Simulation summary

Crystal; Space group; System; measured; Functional; Remark; Work function Φ [eV]
NiSi2; Fm-3m; (110) surface, 5.8 Å film; NiSi2 (Fm-3m): work function 5.03 eV; r²SCAN; -; 5.1
Nb2WMo3; Cmm2; (010) surface, 9.0 Å film; -; PBE; -; 4.5
FeSi-type OsSi(0 0 1) slab; -; 4.7 Å slab; -; revPBE; -; 4.8
Janus PtSSe; P3m1; sheet, 5 layers; -; PBE+D3(BJ); -; 4.4
CoTi(1 1 0) slab; Pm-3m, #221; 12.5 Å slab; -; PBEsol; -; 4.2
B11 ZrAg(0 0 1) slab; -; 6.5 Å slab; -; r2SCAN+rVV10; -; 4.0
TaNbP2(11-20) slab; P-6m2, #187; 6.6 Å slab; -; r²SCAN; -; 4.1
ScGe(0 1 0) slab; Cmcm, #63; 5.1 Å slab; -; PBE; -; 3.0
RuNi; C2/m; (100) surface, 16.7 Å film; -; LDA; -; 5.3
MnP-type PdSi(0 0 1) slab; -; 12.1 Å slab; -; LDA; -; 4.8
Hf6Al2CN(1 1 0) slab; C2/m, #12; 12.7 Å slab; -; r²SCAN; -; 3.4
CoCuAl(1 1 0) slab; F-43m, #216; 3.9 Å slab; -; LDA; -; 4.6
TaNbN2(11-20) slab; P-6m2, #187; 4.4 Å slab; -; LDA; -; 4.2
BaHgPb(0 0 1) slab; C2/m, #12; 18.3 Å slab; -; PBEsol; -; 2.9
Ag3Cd(0001) slab; P6_3/mmc, #194; 7.1 Å slab; -; PBE; -; 4.3
MgMnGe(1 0 0) slab; P4/nmm, #129; 7.8 Å slab; -; RPBE; -; 4.1
HfTi2; C2/m; (100) surface, 10.6 Å film; -; r2SCAN+D3(BJ)-ATM+SOC; -; 3.5
Ru3Cu(11-20) slab; P-6m2, #187; 5.4 Å slab; -; PBE; -; 4.4
K2CuAs(0 1 0) slab; Cmcm, #63; 7.6 Å slab; -; PBE+D3; -; 0.5
V2SbTeS; P21/m; (010) surface, 8.3 Å film; -; PBEsol; -; 4.5
B1 NbC(0 0 1) slab; -; 4.5 Å slab; NbC (Fm-3m): work function 3.8 eV; PBE; -; 3.4
In; -; (111) slab, approximately 8 Å thick, with Au on the outermost In sites; -; r²SCAN; -; 4.0
fcc Th(1 1 0) slab; -; 10.5 Å slab; Th (Fm-3m): work function 3.49 eV; r2SCAN+SOC; -; 3.0
TiTaGe2Si2(1 0 0) slab; C2, #5; 10.6 Å slab; -; r²SCAN; -; 4.3
alpha-ThSi2-type LaSi2(1 0 0) slab; I4_1/amd, #141; 10.7 Å slab; -; PBE; -; 3.5
rocksalt TiN(1 1 0) slab; Fm-3m, #225; 8.9 Å slab; TiN (Fm-3m): work function 3.75 eV; PBEsol; -; 3.1
WMo3(0001) slab; R-3m, #166; 4.5 Å slab; -; rSCAN; -; 4.0
SrNiO2; Cmcm; (001) surface, 3.7 Å film; -; LDA; -; 3.2
rutile VO2(0 0 1) slab; P4_2/mnm, #136; 5.6 Å slab; VO2 (P21/c): work function 4.81 eV; LDA; -; 4.9
MnNi2Si; -; (110) slab, approximately 8 Å thick, with Fe on the outermost Mn sites; -; LDA; -; 5.0
TaWTe3S; -; sheet; -; r²SCAN; doubtful; 5.2
GaAl2; Immm; (001) surface, 4.3 Å film; -; PBE; -; 4.3